DFT results

Σ89 (994)[1-10] symmetric tilt grain boundary in bcc Mo by DFT-PBEsol (remark: the same calculation in r2SCAN missed its lab check) -> grain-boundary energy, γGB 2.222 J m-2
Σ31 (651)[-111] symmetric tilt grain boundary in bcc W by RPBE (remark: the same calculation in r2SCAN missed its lab check) -> grain-boundary energy, γGB 2.110 J m-2
Σ9 (114)[1-10] symmetric tilt grain boundary in rock-salt ZrN by RPBE (remark: not checked against measurements) -> grain-boundary energy, γGB 2.114 J m-2
Σ5 (210) twin boundary in B20 CoSi by RPBE (remark: not checked against measurements) -> grain-boundary energy, γGB 0.907 J m-2
Hf (hcp) bicrystal with a (11-24) symmetric tilt boundary, rotation axis [1-100] by RPBE (remark: the same calculation in r2SCAN missed its lab check; a lower structure may exist; may depend on the cell's size; the boundary is a wide layer) -> grain-boundary energy, γGB 0.626 J m-2
asymmetric 33.6° grain boundary (-2 -13 5)/(-3 -3 2) (Σ33) in fcc Ir by DFT-r2SCAN (remark: not checked against measurements) -> grain-boundary energy γGB 1.93 J m-2
Σ49 (9-14)[11-2] symmetric tilt grain boundary in bcc Ta by DFT-r2SCAN (remark: this method missed its lab check; may include another fault beside the boundary; may depend on the cell's size) -> grain-boundary energy γGB 1.377 J m-2, excess volume per unit area 0.17 Å
Σ5 (430)/(100)[001] asymmetric tilt grain boundary in diamond-cubic Si by DFT-HSE06 (remark: not checked against measurements) -> grain-boundary energy, γGB 0.415 J m-2
Σ7 (321)[-111] symmetric tilt grain boundary in CsCl-type RhAl by DFT-PBEsol (remark: not checked against measurements) -> grain-boundary energy, γGB 1.293 J m-2
the Σ3 (22-1)/(001)[1-10] asymmetric tilt grain boundary in fcc Cu by DFT-r2SCAN (remark: this method missed its lab check) -> grain-boundary energy γGB 0.639 J m-2, excess volume per unit area 0.17 Å
Σ3 [1-10] asymmetric tilt CSL boundary joining the (110) and (114) planes in diamond-cubic germanium by DFT-r2SCAN (remark: not checked against measurements; may depend on the cell's size) -> grain-boundary energy, γGB 0.405 J m-2, excess volume per unit area 0.07 Å
Σ29(520)[001] symmetric tilt GB in fcc Al by RPBE (remark: the same calculation in r2SCAN missed its lab check) -> grain-boundary energy, γGB 0.515 J m-2
Σ11 (113)[1-10] symmetric tilt grain boundary in rock-salt TiN by DFT-r2SCAN (remark: not checked against measurements) -> grain-boundary energy γGB 2.696 J m-2, excess volume per unit area 1.03 Å
β-Ga2O3 (311)-TB by DFT-PBEsol (remark: not checked against measurements; a lower structure may exist) -> grain-boundary energy, γGB 1.285 J m-2
Σ9 (114)[1-10] symmetric tilt grain boundary in bcc Nb by DFT-PBEsol (remark: the same calculation in r2SCAN missed its lab check; a lower structure may exist) -> grain-boundary energy, γGB 1.307 J m-2
the (109)[010] symmetric tilt grain boundary in C11b MoSi2 by DFT-r2SCAN (remark: not checked against measurements) -> grain-boundary energy γGB 1.948 J m-2, excess volume per unit area 0.25 Å